crystal & symmetry & method & incompressibility [GPa] \\
\hline
orthorhombic YCoZn$_{2}$ & Cmcm, no. 63 & DFT (r2SCAN) & 78 \\